First-principles data

HCl on clean amorphous HfO<sub>2</sub>, molecular adsorption, coverage 0.84 nm⁻²; r²SCAN+rVV10 (remark: one small patch, and a learned potential made the glass; at best metastable, as a reacted form is lower in r2SCAN+rVV10); shortest Cl-Hf bond length between adsorbate and surface: 2.79 Å; largest change in Cl–H bond distance upon adsorption: 0.014 Å
NiAl (CsCl structure) Σ3 (112)[1-10] STGB containing Al substituted for Ni, GB solute coverage = 4.98 atoms nm⁻²; r2SCAN meta-GGA (remark: the solute changed the boundary's structure); minimum Al–Ni separation: 2.42 Å; minimum Al–Al separation: 2.52 Å; grain boundary expansion relative to the clean boundary, measured along the boundary normal: 0.22 Å
Sc-Ta co-doped m-HfO<sub>2</sub> (P21/c), 12.5 cat% Sc and 12.5 cat% Ta, fully relaxed Hf<sub>24</sub>Sc<sub>4</sub>Ta<sub>4</sub>O<sub>64</sub> supercell, one special quasi-random structure; DFT-LDA (remark: not checked against measurements); ε<sub>∞</sub> (mean): 5.13
GaN, lead dopant on a gallium site, 1×10²⁰ cm⁻³ of defects in the +1 charge state, neglecting phonon-carrier scattering; r²SCAN + T-matrix and Boltzmann transport (remark: this method missed its lab check on dopants that give free carriers; the defect's scattering is probably a little low); average phonon-defect scattering rate at 1 THz: 0.25 ns⁻¹; average phonon-defect scattering rate at 1.5 THz: 2.0 ns⁻¹; average phonon-defect scattering rate at 2 THz: 13 ns⁻¹; average phonon-defect scattering rate at 3 THz: 240 ns⁻¹; average phonon-defect scattering rate at 4 THz: 51 ns⁻¹; average phonon-defect scattering rate at 6 THz: 41 ns⁻¹
Cu [Fm-3m], (5 5 -1) surface, unreconstructed, vicinal to (110); r²SCAN+rVV10 on rescaled PBEsol geometries (remark: not checked against measurements); work function φ: 4.5 eV
4H-SiC [P63mc], O on C's site next to a vacancy of C, 4H polytype, charge -1, spin 1/2, on the hexagonal site of C and the quasi-cubic site of C, about Cs symmetry, nucleus: C with 4 Si at 1.86 to 1.93 Å, 3.91 Å from the atom with the most spin; r²SCAN on HSE06 geometries (remark: in a test radical the isotropic part was over 25% off the all-electron value); ¹³C Fermi contact term a: 14.5 MHz; anisotropic ¹³C HFC A<sub>aniso</sub> (A∥ = A<sub>iso</sub> + 2A_aniso): -0.15 MHz
substitutional W on the Hf site in freestanding 1T-HfSe<sub>2</sub> monolayer; HSE06 hybrid DFT (remark: such sites, shapes and spins missed their lab check); net spin magnetic moment (q = +2): 0.0 μ_B; separation between the W atom and its closest neighbour, Se, for q = +2: 2.37 Å; Bader net charge on tungsten in charge state +2: 1.61 e; net spin magnetic moment (q = +1): 1 μ_B; net spin magnetic moment (q = 0): 2 μ_B; separation between the W atom and its closest neighbour, Se, for q = 0: 2.58 Å
a-InGaZnO (In:Ga:Zn = 3:1:2), O atom (neighbours Zn at 1.89 Å (which has 4 O), Zn at 1.92 Å (4 O), In at 2.04 Å (5 O)), melt-quench model no. 1, without defects, 1 eV smearing, energy calibration from the experimental ZnO peak position; r²SCAN with half a core hole (remark: such values missed their lab check; a learned potential made the glass); leading-edge position of the O K-edge XAS at σ<sub>abs</sub> = 0.25 Mb: 531.11 eV; O K-edge XAS intensity-weighted average energy (IWAE, 528–548 eV): 538.90 eV; energy of the 1st of 3 peaks in the oxygen K-edge X-ray absorption spectrum: 534.9 eV; E<sub>peak</sub> (O K-edge XAS, 2nd of 3 peaks): 537.1 eV; O K-edge absorption peak energy (3rd of 3 peaks): 544.0 eV
SiH<sub>4</sub> on clean amorphous InGaZnO<sub>4</sub>, coverage 0.86 per nm², reacted: split into SiH3 (on O) and H (on Ga), 1 Si-H bond opened; ωB97M-V//r²SCAN+rVV10 (remark: not checked against measurements; one small patch, and a learned potential made the glass; other products may be lower); reactive chemisorption energy, gas-phase reference (negative = exothermic): -2.15 eV
amorphous SiO<sub>2</sub> surface with an OH density of 4.1 nm⁻², reaction MoF6 → MoF5* + F* at a full inhibitor layer of (dimethylamino)trimethylsilane (bound by SiMe3(NMe2) + H* → SiC3H9* + C2H7N; 2.8 per nm²), less one molecule per cell,, A = 1.45 nm², P = 10 Pa; transition-state theory on optB88-vdW//r²SCAN+rVV10 (remark: not checked against measurements; an unconfirmed saddle; one patch of a glass that a learned potential made; the product can fall back, so it assumes a further step that takes 1 s; the slab has a lower form; with estimated vibrations); log10 of the net rate per site in s⁻¹ at 250 °C, ignoring competing reactions: -6.4; log10 of the net rate per site in s⁻¹ at 400 °C, ignoring competing reactions: -7.9; log10 of the net rate per site in s⁻¹ at 550 °C, ignoring competing reactions: -8.9
the gas-phase dissociative electron attachment e⁻ + WH2F4 → WHF4 + H⁻; B2GP-PLYP-D3(BJ)//ωB97X-D3(BJ) (remark: not checked against measurements); thermochemical onset at 0 K: 1.53 eV
(Al, Nb) co-doped CaTiO<sub>3</sub> perovskite (1 Al and 1 Nb on Ti sites per 8 f.u.), space group P-1, lowest-energy configuration sampled, fully relaxed at zero pressure; r²SCAN+rVV10 (remark: not checked against measurements); mean Nb–X distance (X = bonded atom): 1.975 Å; smallest nearest-neighbor distance around Nb: 1.974 Å; effective co-ordination number of niobium: 6; maximum displacement of niobium atoms from their ideal sites: 0.00 Å; maximum displacement of oxygen atoms from their ideal sites: 0.53 Å
bare monoclinic-phase ZrO<sub>2</sub> (-111) substrate, surface Zr atom (bonded to 6 O, and to Cl of the adsorbate; 1.3 Å below the adsorbate-free surface's top heavy atom; one of 3 alike) beside reacted SiH2Cl2 (split into ClH2Si (on O and Zr) and Cl (on Zr)), areal coverage of 0.75 per square nanometer; r²SCAN ΔSCF on r²SCAN+rVV10 geometries (remark: its lab check passed, but had no case like this; its calibration, in a metal, may not carry over; other products may be lower; less sure for a transition metal in a compound); E<sub>B</sub>(Zr 3d5/2) (adsorbate-free surface E<sub>vac</sub> = 0, calibrated to one experimental line): 186.80 eV
reaction Mo((CH3)3CN)2(N(CH3)2)* → Mo((CH3)3CN)(N(CH3)2)* + (CH3)3CN* on Mo(321); rev-vdW-DF2 (remark: this method missed its lab check); forward activation barrier from the adsorbed reactant: 0.44 eV
reaction PHF(g) → PF(g) + H(g); ωB97M-V//ωB97X-D3(BJ) (remark: not checked against measurements); bond dissociation energy (BDE) at 0 K: 3.11 eV
a Si dangling bond (backed by two Si and one O) near the interface of HfO2 on Si(001), 0.4 Å into the Si from interface 1, the upper (001) face of Si against HfO2, total charge 0, reaction: Si• + H2 → Si-H + H; r²SCAN+rVV10 (remark: one path at one site in one model; the released atom ends up bonded, not free; the same calculation in HSE06 missed its lab check); energy change from the isolated neutral dangling bond and gaseous H<sub>2</sub> to the initial state: 0.07 eV; apparent reaction barrier measured from the isolated neutral dangling bond and gaseous H<sub>2</sub>: 0.78 eV; energy of the separated products relative to the separated reactants: 1.01 eV